Computed values

With DFT-PBE, we obtain for the (10-10) surface of hcp Pt [P63/mmc] (12.0 Å film) a density of states N(E) averaged over approximately E<sub>F</sub> ± 0.4 eV of 1.272 states/eV per atom.

Calculations on SrCaPCl(110) [P4/mmm, tetragonal] (6.1 Å slab) with DFT-HSE06 yield an IP of 4.02 eV.

Calculations on Co<sub>2</sub>FeAl [P4/mmm, tetragonal] with rVV10 (remark: doubtful) yield a density of states N(E) averaged over approximately E<sub>F</sub> ± 0.2 eV of 0.336 states/eV per atom and a spin polarization P close to the Fermi level of 18.65 %.

With DFT-r2SCAN, we obtain for the (001) surface of W2MoSi6 [C222] (13.2 Å film) a work function of 4.20 eV.

Calculations on InGaSe2 [R3m] with PBE+D3(BJ) yield a harmonic mean of the directional hole effective masses of 0.119 mₑ, an arithmetic mean of the Voigt and Reuss shear moduli of 16.96 GPa, a Young's modulus (Voigt–Reuss–Hill average) of 42.58 GPa, a second-order elastic constant C<sub>11</sub> of 75.91 GPa and a second-order elastic constant C<sub>12</sub> of 21.76 GPa.

Calculations on SnC<sub>3</sub>Si<sub>12</sub> [I-4m2, tetragonal] with DFT (LDA) yield a crystallographic density D<sub>x</sub> of 3.134 g/cc, an average nearest-neighbor distance of 2.070 Å, a unit-cell edge length a of 7.224 Å, a c-axis lattice parameter of 9.986 Å, a mean bond length at the Sn site for 4-fold coordination of 2.424 Å and a mean bond length at the C site for 4-fold coordination of 2.012 Å.

With DFT-PBE, we obtain for an atomically thin sheet of YScNb<sub>2</sub>Se<sub>12</sub> (remark: doubtful) a work function of 5.47 eV.

With PBE+D3(BJ), we obtain for an atomically thin sheet of TaMoAs<sub>2</sub>I<sub>2</sub> [Cm, monoclinic] (2-layer-thick film) an average nearest-neighbor distance of 2.636 Å, a z<sub>max</sub> − z<sub>min</sub> of the atomic positions of 9.933 Å and a mean interlayer distance of 6.386 Å.

With DFT (LDA), we obtain for C substituting for N (next to 6 Hf) in ordered Hf<sub>0.5</sub>Zr<sub>0.5</sub>N [P-6m2, hexagonal] (5.56% C-doped) a density of states N(E) averaged over approximately E<sub>F</sub> ± 0.4 eV of 0.265 states/eV per atom.

With DFT-r2SCAN, we obtain for ordered InP<sub>0.8</sub>As<sub>0.2</sub>(11-20) [R3m, rhombohedral] (6.4 Å slab) a specific surface energy of 0.72 J m-2.

Calculations on an atomically thin sheet of CdSn<sub>3</sub>O<sub>4</sub> [Amm2, orthorhombic] (2-layer-thick film) with DFT (LDA) (remark: doubtful) yield an IP of 5.11 eV.

Calculations on 4H-carbon(0001) (H-terminated 16.5 Å slab) with DFT-PBEsol yield an IP of 3.32 eV.

With DFT-PBE, we obtain for RhCo(10-10) [R-3m, rhombohedral] (4.6 Å slab) a density of states N(E) averaged over approximately E<sub>F</sub> ± 0.2 eV of 1.466 states/eV per atom, a spin polarization P close to the Fermi level of -29.06 % and a highest spin moment of any atom of 2.007 μ_B.

Calculations on As substituting for Se in TaWS<sub>3</sub>Se [P3m1, trigonal] (on 1 of 4 sublattice sites) with r²SCAN+D3(BJ) yield a density of states N(E) averaged over approximately E<sub>F</sub> ± 0.4 eV of 0.497 states/eV per atom.

With HSE03, we obtain for a neutral S vacancy (site 1 of 2) in VSeS [P-6m2, hexagonal] (supercell of 36 atoms) a net spin magnetic moment per cell of 10.13 μ_B and a highest spin moment of any atom of 1.089 μ_B.

Calculations on Hf<sub>2</sub>TiC<sub>3</sub>(010) [Cmmm, orthorhombic] (20.3 Å slab) with DFT-PBEsol yield a specific surface energy of 1.93 J m-2.